r2SCAN gives a defect pair of vanadium on the silicon site and phosphorus on the carbon site in 4H-SiC (space group P6₃mc, #186) (4H polytype, charge +2, on the C site with 4 Si at 1.89 Å and the Si site with 4 C at 1.88 to 1.89 Å) (remark: such values missed their lab check) a defect-induced change in the 2p binding energy of one silicon atom 5.5 Å from the center of the defect (initial-state model, relative to the perfect crystal) of 0.96 eV.